Computed values

Formula, Symmetry, Method, V/N [A^3/atom]
La2B4O8BrCl, P1, DFT-r2SCAN, 13.8